First-principles data

ωB97M-V//r²SCAN+rVV10 with a CCSD(T) cluster correction run on trimethylsilylated α-cristobalite SiO2(101) with 2.4 OSiMe3 and 2.4 OH per nm², etch step (*O)Si(CH3)3 + HF(g) + MeOH(g) → (*O)SiF(CH3)2 + CH3OH(g) + CH4(g) (HF replacing CH3, with MeOH as the proton's relay), 1.63 nm² surface cell (remark: not checked against measurements; a better way to the gas may need less) finished: desorption energy of both gaseous products = 0.93 eV
HSE06-D3(BJ)//r²SCAN+rVV10 run on hydroxylated tetragonal SrTiO3(001), SrO-terminated, with 3.3 OH bridging two Sr and 3.3 lattice OH per nm², etch step *Ti + *OH + HF(g) + NH3(g) → *Ti-F + H2O(g) + NH3(g) (HF turning OH into H2O, with NH3 as the proton's relay, with its F going to Ti), 1.21 nm² surface cell (remark: not checked against measurements; a better way to the gas may need less; the surface is metastable, as it has a lower form) finished: desorption energy of both gaseous products = 1.43 eV
rev-vdW-DF2//r²SCAN+rVV10 run on hydroxylated monoclinic ZrO2(001), with 7.5 bridging OH per nm², etch step *Zr + *OH + HF(g) + H2O(g) → *Zr-F + H2O(g) + H2O(g) (HF turning OH into H2O, with H2O as the proton's relay), 1.07 nm² cell (remark: not checked against measurements; a better way to the gas may need less) finished: desorption energy of both gaseous products = 1.26 eV
HSE06-D3(BJ)//r²SCAN+rVV10 run on hydroxylated monoclinic HfO2(001), with 7.6 bridging OH per nm², etch step *Hf + *OH + HF(g) + NH3(g) → *Hf-F + H2O(g) + NH3(g) (HF turning OH into H2O, with NH3 as the proton's relay), 1.06 nm² cell (remark: not checked against measurements; a better way to the gas may need less; the product is barely a minimum) finished: desorption energy of both gaseous products = 2.02 eV